formula  symmetry  case  method  remark  result
gas-phase dissociative ionization e⁻ + YPhCl2 → YCl2⁺ + Ph + 2 e⁻  -  -  ωB97M-V//ωB97X-D3(BJ)  not checked against measurements  0 K thermochemical threshold energy 10.07 eV
cubic InAl3P4  P-43m, no. 215  substitutional sodium on the indium site (NaIn), alloy with an ordered atomic arrangement  DD-RSH-CAM  -  shortest Na–P bond length, q = -2 2.58 Å; Na displacement from the ideal lattice site, charge state -2 0.01 Å
β-Si3N4(0001) with surface densities of 6.0 NH2/nm² and 6.0 NH/nm²  -  etch step (*N)SiF3 + HF(g) + HF(g) → *NH + HF(g) + SiF4(g) (HF breaking the last Si-N back bond, with a second HF as the proton's relay; once the site has reacted with 2 HF; the site also has a dative bond), simulation cell with a 1.50 nm² cross-section parallel to the surface  ωB97M-V//r2SCAN+rVV10  not checked against measurements; the reference surface relaxed to a lower form  reaction energy at infinite separation of both reactants and products -0.56 eV; reaction energy from the separated reactants to the adsorbed products, before desorption -1.94 eV; desorption energy (E_des) of both product molecules 1.38 eV
hexagonal germanium dioxide  -  silicon-fluorine pair (SiGe–FO), charge 0, spin 1/2, about C1 symmetry, nucleus: O with 2 Ge at 1.74 to 1.75 Å, 3.37 Å from the atom with the most spin  DD-PBE0 on HSE06 geometries  this charge is never the stable one  ¹⁷O A_iso -8.01 MHz; ¹⁷O anisotropic hfi parameter (A∥ − a)/2 -0.69 MHz; oxygen-17 quadrupole coupling constant (QCC) -7.71 MHz; spin density integrated over the atom's Voronoi cell 0.010 electrons
cassiterite (tin dioxide)  -  substitutional iron on the tin site (FeSn), lowest-energy configuration for each charge state  DD-r2SCAN  not checked against measurements  relaxation volume for q = +1, E_F at the VBM -9.2 Å^3; ΔV_rel (q = +1, E_F = E_C) -0.6 Å^3
α-AlF3(01-12) at its sixfold site  -  ligand transfer F* + SiCl(CH3)3 → Cl* + SiF(CH3)3, which hands Cl to a top Al atom (originally bonded to 6 F), 1.92 nm² cell  HSE06-D3(BJ)//r2SCAN+rVV10  not checked against measurements  E_ads before reaction (negative = bound) -1.09 eV; reaction energy from the separated reactants to the adsorbed products, before desorption -0.62 eV; ΔE_r between separated reactants and separated products, surface in its lowest-lying structure found -0.05 eV
the aqueous conversion of [Si(C3H2O4)2(OH)2]²⁻ (octahedral, singlet, ligand bound by 4 carboxyl O) to [Si(C3H2O4)(C3H3O4)(OH)3]²⁻ (trigonal bipyramidal, singlet, ligand bound by 2 carboxyl O, protonated at carboxyl O)  -  balanced by liquid water; ligand, in any protonation state: malonate  LC-ωPBE-D3(BJ)/SMD//B3LYP-D4 with no outer waters  not checked against measurements  Gibbs energy change under standard-state conditions at 25 °C 25.0 kJ/mol
gaseous Ru(CO)  -  name: carbonylruthenium  G0W0@ωB97X-D3(BJ)//ωB97X-D3(BJ)  not checked against measurements  binding energy of occupied level 1 counted down from the HOMO, degenerate levels counted once 7.3 eV; binding energy of occupied level 2 counted down from the HOMO, degenerate levels counted once 7.7 eV; binding energy of occupied level 3 counted down from the HOMO, degenerate levels counted once 8.2 eV; binding energy of occupied level 4 counted down from the HOMO, degenerate levels counted once 8.9 eV; binding energy of occupied level 5 counted down from the HOMO, degenerate levels counted once 14.5 eV; binding energy of occupied level 6 counted down from the HOMO, degenerate levels counted once 17.7 eV